SrW2O6 in C2/m / HSE06 hybrid DFT / formation energy -2.38 eV/atom